First-principles data

According to HSE, the (1 1 0) facet of CdPo (F-43m, No. 216) (14.2 Å thick film) (remark: doubtful: it includes the strain energy of another functional's geometry) has a surface energy per unit area of 0.16 J m⁻².
According to HSE, the (0 0 1) facet of B-Ta2O5 (10.7 Å thick film) has a surface energy per unit area of 1.62 J m⁻².